Computed values

PtPdGeSi(100) surface [Pmn21], 7.2 Å thin film
functional: PBEsol
remark: doubtful: it includes the strain energy of another functional's geometry
surface energy: 1.5 J/m^2